{"compound": "amorphous TiO2 surface bearing 4.1 OH groups per nm²", "system": "reaction SiMe3(NMe2) → SiMe3* + NMe2* (SiMe3(NMe2) = (dimethylamino)trimethylsilane), 1.46 nm² of surface per supercell", "method": "optB88-vdW//r2SCAN+rVV10", "remark": "not checked against measurements; one patch of a glass that a learned potential made", "reaction energy from the separated reactants to the adsorbed products, with the surface annealed [eV]": -1.43}
{"compound": "originally adsorbate-free Si(100) with buckled dimer rows in p(2×2) order, with 3.4 HBr nm⁻² added by adsorption", "system": "periodic surface cell, 1.18 nm² in area", "method": "HSE06//r2SCAN+rVV10", "remark": "r2SCAN+rVV10 missed its lab check on level shifts", "vacuum-level shift ΔE_vac from the unmodified surface, with the slab-interior potential as reference [eV]": 0.30}